a-InGaZnO (In:Ga:Zn = 1:2:1), O vacancy (charge +1; the missing O was bonded to 3 In; nearest metals In at 2.0 Å, In at 2.2 Å, In at 2.8 Å, Ga at 3.3 Å and Ga at 3.9 Å) by LAK on r2SCAN geometries (remark: not checked against measurements; a learned potential made the glass; this form is never the stable one in HSE06) => standard deviation of the whole ESR pattern from In, Ga and H hyperfine splittings 307.1 mT, standard deviation of the whole ESR pattern from In, Ga and H hyperfine splittings (without the nucleus that adds most) 102.3 mT, participation ratio of the spin (as a share of a cell of about 170 atoms) 0.050
amorphous Al₂O₃ surface with an OH density of 7.2 nm⁻², reaction FC6H4NH2 → C6H5FN* + H* (by N-H scission), in-plane cell area 1.11 nm² by ωB97M-V//r2SCAN+rVV10 (remark: r2SCAN+rVV10 missed its lab check on barriers; one patch of a glass that a learned potential made; the slab has a lower form) => activation barrier (from the adsorbed state) 1.37 eV, transition-state energy (relative to the separated reactants) -0.17 eV
HfO₂ in the polar orthorhombic Pca2_1 phase, (011) layer strained biaxially by -1%, no domain walls, long axis as 1 and polarization direction as 3, fluorite taken as the nonpolar reference by LDA (remark: not checked against measurements) => piezoelectric constant e33 -1.50 C/m², piezoelectric constant e31 -1.02 C/m², piezoelectric constant e32 -1.29 C/m², piezoelectric constant e15 -0.08 C/m², piezoelectric constant e24 0.77 C/m²
aqueous-phase complexation of [SiF₅(H₂O)]⁻ with F⁻ yielding [SiF₆]²⁻ and H₂O by r2SCAN-D4/SMD//B3LYP-D4 with no outer waters (remark: the same calculation in ωB97M-V/SMD missed its lab check; the method's mean absolute error on like measurements is 8.8 log units) => log10 of the binding constant at 25 °C 16.0